Calculated properties

formula & system & method & remark & result \\
\hline
monoclinic O$_2$Zr & point defect In$_{\mathrm{Zr}}$, 1E20 defects/cc, defect charge -1, free-carrier scattering off & HSE06 (partly with r2SCAN force constants) + T-matrix and Boltzmann transport & the same calculation in r2SCAN missed its lab check on dopants that give free carriers; the defect's scattering is probably a little low; the host's anharmonic force constants fit less well than usual & average phonon-defect scattering rate at 3 THz 27 ns⁻¹; average phonon-defect scattering rate at 4 THz 47 ns⁻¹; average phonon-defect scattering rate at 6 THz 39 ns⁻¹ \\
alpha-Bi$_2$Se$_3$ & point defect Nb$_{\mathrm{Bi}}$ & r2SCAN+rVV10 & - & QTAIM charge of the Nb atom with the defect in the +2 charge state 1.80 e; QTAIM charge of the Nb atom with the defect in the +1 charge state 1.67 e \\
Al$_2$O$_3$/In$_{0.5}$Ga$_{0.5}$As(110) interface with a nearby indium vacancy & distance 2.6 Å into In$_{0.5}$Ga$_{0.5}$As from interface 2, (110) lower face of In$_{0.5}$Ga$_{0.5}$As meeting Al$_2$O$_3$, site coordinated by 4 As & TASK & one site in one model; includes a wider rearrangement of the stack; the carrier is trapped on other atoms nearby; the defect moves or rebonds away from this site; not converged with the cell's size; an unsure charge correction; the same calculation in HSE06 missed its lab check & effective Hubbard correlation energy U of the defect at charge -1 2.85 eV \\
a parallel bilayer of GaSe-type InS on ZrSe2 in AbC AbbA stacking & sites lettered from the bottom, anions in capitals, strained to a common lattice & optB86b-vdW & not checked against measurements & valence band maximum with respect to the top-surface vacuum level -5.861 eV; conduction band edge E$_c$ relative to the vacuum level on the upper side -5.305 eV \\